Calculated properties

compound & system & method & remark & effective on-site correlation energy U at charge 0 [eV] & effective on-site correlation energy U at charge -1 [eV] \\
\hline
melt-quenched amorphous O-Hf (33.3 at.% Hf, balance O) & bismuth atom occupying a hafnium site (Bi_Hf), avg. over sites & HSE06 & this method failed its lab check; a learned potential made the glass & -0.36 & 3.39 \\